Computed values

- ordered IrIn0.2Ga0.8 in P4/mmm, no. 123: GGA-PBEsol K0 230 GPa
- MgW4Ir5 in P4/mmm, (110) surface, 7.9 Å film: r2SCAN+D3(BJ) WF 4.86 eV
- Au2Zn3 in P-3m1, no. 164: r2SCAN meta-GGA atomic volume 17.2 Å^3/atom
- MnIr5, (010)-cut slab, about 11 Å thick, with Co for the outermost Ir: PBEsol+DMFT largest lasting magnetic moment of any d shell in the paramagnetic regime 2.252 μB, largest unscreened (instantaneous) d-shell local moment 2.883 μB